First-principles data

MgCdZnSe3 (P3m1)
functional: DFT (PBE)
electron effective mass m*: 0.11 mₑ

La2LuFeO6 (P4/mmm), at 5 gigapascals
functional: HSE06 hybrid DFT
calculated energy band gap: 0.00 eV